Computed values

Within DFT-r2SCAN, fcc rhodium bicrystal with a Σ3 [1-10] asymmetric tilt boundary joining (55-7) and (-1-13) planes is found to have a radius of the largest interstitial hole, to the nearest nucleus of 2.12 Å.